Crystal & Symmetry & Case & Functional & Remark & Result \\
\hline
CdCu$_2$GeSe$_2$S$_2$ & Fmm2 & N atom occupying a Se lattice site (NSe) & DD-RSH-CAM & - & ε(0/-) − E$_v$ 0.96 eV; E$_c$ − ε(0/-) 0.64 eV \\
Pb$_4$AuRb$_3$ & Pmmn & Au-197 Mossbauer data & r2SCAN meta-GGA & - & QS(Au) -4.05 mm/s; gold electric field gradient (V$_{zz}$) -38.1 ×10²¹ V/m²; gold electric field gradient (EFG) asymmetry parameter 0.12 \\
Al$_2$HgCaBr$_8$ & R$\bar{3}$ & - & r2SCAN+rVV10 & - & mercury electric field gradient (V$_{zz}$) 1.90 ×10²¹ V/m²; mercury electric field gradient (EFG) asymmetry parameter 0.00 \\
InTeSe3 & P21/m & holes & r2SCAN with spin–orbit coupling & The undoped crystal's own electrons and holes change the coefficient by 10 μV/K or more up to 10²¹ per cm³ at 300 K, up to 10²¹ at 600 K and up to 10²¹ at 900 K, and the second set's often at heavier doping and lower temperature too. Those values hang on the overlap, and on giving electrons and holes the same relaxation time. r2SCAN can close a real gap. HSE06 gives these bands no gap & thermopower at 900 K for a doping level of 1e+21 cm⁻³ 46 μV K⁻¹ \\
BiSm$_2$Na$_3$S$_6$ & C2/m & - & r2SCAN meta-GGA & 4f levels left out & computed SOC-corrected band gap 2.61 eV; computed lowest direct bandgap including spin-orbit interaction 2.68 eV \\
ZnAg$_2$GeTe$_4$ & I$\bar{4}$ & - & GW (G0W0@r2SCAN) & - & computed direct band gap 0.98 eV; computed SOC-corrected band gap 0.81 eV; computed lowest direct bandgap including spin-orbit interaction 0.81 eV \\
rhombohedral perovskite AlLaO$_3$ & - & Si–H defect pair (Si$_\text{Al}$–H$_\text{i}$) & PBE0 & - & binding energy for Si$_\text{Al}$[+] + H$_\text{i}$[-] -> (Si$_\text{Al}$–H$_\text{i}$)[0] (positive = bound) 0.24 eV \\
Bi6MnTe10 & R-3m & - & r2SCAN with spin–orbit coupling & - & magnetocrystalline anisotropy energy per unit volume 0.0070 MJ/m³; anisotropy energy E$_{ani}$ 0.025 meV per magnetic atom \\
C$_{22}$H$_{24}$N$_2$NiO$_8$ & P$\bar{1}$ & - & r2SCAN+rVV10 shifted to the HSE06 gap & - & computed offset of the absorption onset above the band gap 0.12 eV \\
Zn$_2$AuRhBa$_4$ & P$\bar{6}$m2 & - & r2SCAN+rVV10 & - & gold electric field gradient (V$_{zz}$) 26.2 ×10²¹ V/m²; gold electric field gradient (EFG) asymmetry parameter 0.00; unsigned quadrupole coupling constant (QCC) of Au 346 MHz; max. NQR freq. (Au) 173 MHz \\
AuGe$_{13}$Si$_{17}$P & Pm & - & r2SCAN meta-GGA & - & gold electric field gradient (V$_{zz}$) -25.9 ×10²¹ V/m²; gold electric field gradient (EFG) asymmetry parameter 0.21; unsigned quadrupole coupling constant (QCC) of Au 342 MHz; max. NQR freq. (Au) 172 MHz \\
FeLaRaO$_4$ & I4mm & - & r2SCAN with spin–orbit coupling & - & magnetocrystalline anisotropy energy per unit volume 0.027 MJ/m³; anisotropy energy E$_{ani}$ 0.018 meV per magnetic atom \\
AgCuGa₂Te₂Se₂ & C2, monoclinic & - & GW (G0W0@r2SCAN) & - & computed band-gap energy 1.3 eV \\
Au$_2$AgCu & P4/mmm & Au-197 Mossbauer data & r2SCAN meta-GGA & - & QS(Au) 0.70 mm/s; gold electric field gradient (V$_{zz}$) 6.50 ×10²¹ V/m²; gold electric field gradient (EFG) asymmetry parameter 0.34 \\
TiFeSr$_2$O$_6$ & P4/mmm & - & r2SCAN+U & - & number of electrons in occupied 3d states per Fe atom 5.6; DOS-weighted average of E − E$_{VBM}$ over occupied Fe 3d states -6.07 eV; number of electrons in occupied 3d states per Ti atom 1.9; DOS-weighted average of E − E$_{VBM}$ over occupied Ti 3d states -3.68 eV; number of electrons in occupied 2p states per O atom 5.1; DOS-weighted average of E − E$_{VBM}$ over occupied O 2p states -2.60 eV \\
tavorite FeSO$_4$F & C2/c & at 300 K & r2SCAN+U & - & frequency ω at which the normalized cumulative κ$_L$ of 100 nm grains reaches 90% 287 cm^-1 \\